Computed values

When interstitial oxygen at an undissociated basal-plane screw dislocation in hexagonal aluminum nitride (space group P63mc, no. 186) (Burgers vector 1/3⟨11-20⟩, line along ⟨11-20⟩, core structure: shuffle set, in the middle of a six-membered ring, one defect per 12.4 Å of line) is calculated with HSE06 on r2SCAN geometries (remark: not checked against measurements), the bulk defect level (+1/0) above E_v is 1.82 eV and the bulk defect level (0/-2) above E_v is 3.31 eV.

When interstitial Au at the perfect 60° dislocation in Si (space group Fd-3m) (Burgers vector 1/2⟨110⟩, line along ⟨110⟩, glide plane (111), core structure: glide set, with a 5/7 ring and its core atoms paired along the line, one defect per 15.4 Å of line) is calculated with r²SCAN (remark: not checked against measurements), the bulk defect level (+1/0) above E_v is 0.68 eV and the bulk defect level (0/-1) above E_v is 0.70 eV.

When substitutional Be on the Al site at the Al core of the undissociated 60° dislocation in cubic aluminum arsenide (space group F-43m, no. 216) (Burgers vector 1/2⟨110⟩, line along ⟨110⟩, glide plane (111), core structure: glide set, with a 5/7 ring and a single period, one defect per 16.1 Å of line) is calculated with r²SCAN (remark: not checked against measurements; includes the potential of a charged line, which depends on the cell), the ε(+1/-1) − E_VBM,bulk at the core is 0.61 eV.